Calculated properties

Q: What does PBEsol ΔSCF on r2SCAN+rVV10 geometries give for a C atom (in a molecule with no bond to the surface; bonded to H, 2 C and Ru; one of 4 alike) of intact adsorbed tricarbonyl(1,3-cyclohexadiene)ruthenium on amorphous SiO2 with a surface OH density of 4.1 nm⁻² (coverage 0.69 × 10¹⁴ cm⁻²) (remark: not checked against measurements; one small patch, and a learned potential made the glass; the surface is metastable, as it has a lower form)?
A: The core-level C 1s binding-energy shift (relative to C bonded to H, 2 C and Ru in gaseous Ru(chd)(CO)3, 1.43, 1.51 and 2.22 Å from its heavy neighbours) is -0.39 eV.